Calculated properties

With DFT-r2SCAN, we obtain for Sr5GaO2 in Cmmm an atomic volume of 26.6 Å³/atom.
With r2SCAN+rVV10, we obtain for KV2Mo2O8(AsO4) in P212121 an atomic volume of 14.9 Å³/atom.